## tetragonal Rh<sub>12</sub>Ti<sub>3</sub>Sc (P4/mmm, #123)
r²SCAN results
ρλ product along the least favorable axis: 9.83 ×10⁻¹⁶ Ω m²

## monoclinic Pd<sub>3</sub>NiZrHf<sub>2</sub>As<sub>4</sub> (Pm, #6)
r²SCAN results
ρλ product along the least favorable axis: 313 ×10⁻¹⁶ Ω m²

## monoclinic Au<sub>2</sub>AgPt (Cm, #8)
r²SCAN results
ρλ product along the least favorable axis: 12.9 ×10⁻¹⁶ Ω m²

## tetragonal PdMgLaGe<sub>2</sub> (I-4m2, #119)
r²SCAN results
ρλ product along the least favorable axis: 24.5 ×10⁻¹⁶ Ω m²

## rhombohedral Ir<sub>3</sub>Te<sub>2</sub>Se<sub>6</sub> (R-3, #148)
r²SCAN results
ρλ product along the least favorable axis: 56.6 ×10⁻¹⁶ Ω m²

## La8Ir5Pd (I-4)
r²SCAN results
ρλ product along the least favorable axis: 31.1 ×10⁻¹⁶ Ω m²

## tetragonal ZnAu<sub>2</sub>Pd<sub>5</sub> (I4/mmm, #139)
r²SCAN results
ρλ product along the least favorable axis: 13.4 ×10⁻¹⁶ Ω m²

## tetragonal InRuLa<sub>5</sub> (P4/mmm, #123)
r²SCAN results
ρλ product along the least favorable axis: 18.4 ×10⁻¹⁶ Ω m²

## orthorhombic Cu<sub>2</sub>Pd<sub>3</sub>Ni (Cmmm, #65)
r²SCAN results
ρλ product along the least favorable axis: 17.1 ×10⁻¹⁶ Ω m²
degree of spin polarization of the current: 57 %

## orthorhombic Ga<sub>6</sub>Mn<sub>6</sub>Zr (Imm2, #44)
r²SCAN results
ρλ product along the least favorable axis: 62.6 ×10⁻¹⁶ Ω m²

## tetragonal Ru<sub>2</sub>Mg<sub>5</sub>Ce (P4<sub>2</sub>/ncm, #138)
r²SCAN results
ρλ product along the least favorable axis: 78.6 ×10⁻¹⁶ Ω m²

## tetragonal Cu<sub>3</sub>IrSr<sub>2</sub>Ge<sub>4</sub> (P-4m2, #115)
r²SCAN results
ρλ product along the least favorable axis: 41.6 ×10⁻¹⁶ Ω m²

## hexagonal Ni<sub>2</sub>ZrSrAs<sub>2</sub> (P6<sub>3</sub>/mmc, #194)
r²SCAN results
ρλ product along the least favorable axis: 221 ×10⁻¹⁶ Ω m²

## monoclinic BaAsN (C2/m, #12)
r2SCAN+rVV10 results
ρλ product along the least favorable axis: 107 ×10⁻¹⁶ Ω m²

## monoclinic In<sub>9</sub>Mg<sub>3</sub>Ca (C2/m, #12)
r²SCAN results
ρλ product along the least favorable axis: 14.9 ×10⁻¹⁶ Ω m²

## orthorhombic RuLaB<sub>4</sub> (Pbam, #55)
r²SCAN results
ρλ product along the least favorable axis: 51.6 ×10⁻¹⁶ Ω m²

## monoclinic BiLa<sub>6</sub>Sb<sub>2</sub>Se<sub>3</sub> (C2/m, #12)
r2SCAN+rVV10 results
ρλ product along the least favorable axis: 27.7 ×10⁻¹⁶ Ω m²

## BaAuIn (P-62m)
r²SCAN results
ρλ product along the least favorable axis: 25.4 ×10⁻¹⁶ Ω m²

## rhombohedral Ga<sub>12</sub>Ni<sub>6</sub>Ba (R-3m, #166)
r²SCAN results
ρλ product along the least favorable axis: 25.7 ×10⁻¹⁶ Ω m²

## tetragonal AlAg<sub>6</sub>Mg<sub>2</sub> (P4<sub>2</sub>/mnm, #136)
r²SCAN results
ρλ product along the least favorable axis: 15.9 ×10⁻¹⁶ Ω m²

## tetragonal Ir<sub>2</sub>Ti<sub>2</sub>Sr (I4/mmm, #139)
r²SCAN results
ρλ product along the least favorable axis: 20.8 ×10⁻¹⁶ Ω m²

## monoclinic RhAs<sub>4</sub> (P2<sub>1</sub>/c, #14)
r²SCAN results
ρλ product along the least favorable axis: 92.0 ×10⁻¹⁶ Ω m²

## orthorhombic GaIr<sub>2</sub>Mg<sub>2</sub> (Immm, #71)
r²SCAN results
ρλ product along the least favorable axis: 27.6 ×10⁻¹⁶ Ω m²

## CaNiSi3 (I4mm)
r²SCAN results
ρλ product along the least favorable axis: 20.0 ×10⁻¹⁶ Ω m²

## monoclinic Nb<sub>3</sub>ThO<sub>9</sub> (P2<sub>1</sub>/m, #11)
r²SCAN results
ρλ product along the least favorable axis: 734 ×10⁻¹⁶ Ω m²
degree of spin polarization of the current: 100 %

## tetragonal PdRh<sub>2</sub>Ge<sub>2</sub> (P4/mbm, #127)
r²SCAN results
ρλ product along the least favorable axis: 18.0 ×10⁻¹⁶ Ω m²

## rhombohedral InZn<sub>3</sub>Pd<sub>4</sub> (R-3m, #166)
r²SCAN results
ρλ product along the least favorable axis: 9.15 ×10⁻¹⁶ Ω m²

## trigonal In<sub>2</sub>Zn<sub>2</sub>MgSr (P-3m1, #164)
r²SCAN results
ρλ product along the least favorable axis: 20.9 ×10⁻¹⁶ Ω m²

## tetragonal Co<sub>2</sub>Hf<sub>2</sub>Y (I4/mmm, #139)
r²SCAN results
ρλ product along the least favorable axis: 17.8 ×10⁻¹⁶ Ω m²

## rhombohedral InAg<sub>2</sub>Sr<sub>4</sub> (R-3m, #166)
r²SCAN results
ρλ product along the least favorable axis: 31.8 ×10⁻¹⁶ Ω m²

## orthorhombic AuRu<sub>6</sub>Nb<sub>5</sub> (Immm, #71)
r²SCAN results
ρλ product along the least favorable axis: 19.9 ×10⁻¹⁶ Ω m²

## tetragonal Al<sub>2</sub>Au<sub>2</sub>Sm (P4/nmm, #129)
r²SCAN results
ρλ product along the least favorable axis: 18.9 ×10⁻¹⁶ Ω m²